a-SiO$_2$ at a surface coverage of 4.1 OH/nm², reaction O-H* + SiMe3(NHSiMe3) → O-SiMe2(NHSiMe3)* + CH4 (first ligand exchange), A$_{cell}$ = 1.45 nm² by transition-state theory on rev-vdW-DF2//r2SCAN+rVV10 (remark: r2SCAN+rVV10 missed its lab check on barriers; one patch of a glass that a learned potential made) => log10 of the rate constant (s⁻¹) for reaction from the adsorbed state at 100 °C -4.9, log10 of the rate constant (s⁻¹) for reaction from the adsorbed state at 200 °C -0.9, log10 of the rate constant (s⁻¹) for reaction from the adsorbed state at 300 °C 1.6, log10 of the rate constant (s⁻¹) for reaction from the adsorbed state at 400 °C 3.4
mono-H-terminated Si(111), one H per top-layer Si, etch step (*Si)3SiH + HF(g) + NH3(g) → (*Si)3SiF + H2(g) + NH3(g) (HF replacing H, with NH3 as the proton's relay), 1.15 nm² slab cell by transition-state theory on RPBE//r2SCAN+rVV10 (remark: r2SCAN+rVV10 missed its lab check on barriers) => log10 of the rate constant (s⁻¹) from the adsorbed state at 25 °C -6.1, log10 of the rate constant (s⁻¹) from the adsorbed state at 250 °C 1.2
chlorine-terminated Si(001)-2×1 surface, reaction GeH2(g) + Cl* → GeH2Cl* (insertion in a surface bond) at a surface Ge atom next to Ge, in-plane supercell area 2.36 nm² by transition-state theory on HSE06-D3(BJ)//r2SCAN+rVV10 (remark: not checked against measurements; a barrierless path may exist) => log10 of the rate constant in s⁻¹ from the adsorbed state at 1000 °C 12.1
(0001)-oriented α-Al$_2$O$_3$ with a hydroxylated surface, 15.3 bridge-bonded OH per nm², reaction O-H* + SiCl4 → O-SiCl3* + HCl (first ligand exchange), in-plane supercell area 1.37 nm² by transition-state theory on ωB97M-V//r2SCAN+rVV10 (remark: r2SCAN+rVV10 missed its lab check on barriers) => log10 of the rate constant in s⁻¹ from the adsorbed state at 300 °C 5.1, log10 of the rate constant in s⁻¹ from the adsorbed state at 400 °C 6.1
(110) surface of germanium with every outermost atom terminated by a single hydrogen atom, etch step (*Ge)(*GeH)2GeH + HF(g) + H2O(g) → (*Ge)(*GeH)GeHF + *GeH2 + H2O(g) (HF breaking the Ge-Ge chain bond, with H2O as the proton's relay), A$_{cell}$ = 1.36 nm² by transition-state theory on r2SCAN+rVV10 (remark: this method missed its lab check on barriers; a lower path may exist) => log10 of the rate constant in s⁻¹ for reaction from the adsorbed state at 25 °C -23.3, log10 of the rate constant in s⁻¹ for reaction from the adsorbed state at 250 °C -8.9, log10 of the rate constant in s⁻¹ for reaction from the adsorbed state at 600 °C -1.3
β-Si$_3$N$_4$(0001), surface coverage 6.0 NH$_2$ nm⁻² and 6.0 NH nm⁻², reaction N-Ti(NMe2)3* + NH3 → N-Ti(NH2)(NMe2)2* + HNMe2 (co-reactant's ligand exchange; following N-H* + Ti(NMe2)4 → N-Ti(NMe2)3* + HNMe2; the grafted Ti is bonded to one NH of the surface), in-plane supercell area 1.50 nm² by transition-state theory on ωB97M-V//r2SCAN+rVV10 with a CCSD(T) cluster correction (remark: r2SCAN+rVV10 missed its lab check on barriers) => log10 of the rate constant in s⁻¹ from the adsorbed state at 300 °C 5.9, log10 of the rate constant in s⁻¹ from the adsorbed state at 400 °C 7.0